Calculated properties

compound  system  theory  remark  oxygen-17 quadrupolar coupling C_Q [MHz]
amorphous InGaZnO4 of low density (4.75 g/cm³)  O atom (bonded to 1 In and 3 Zn at 1.93 to 2.19 Å), defect-free, quenched sample 3  r²SCAN with semicore states  such values missed their lab check; a learned potential made the glass  -2.68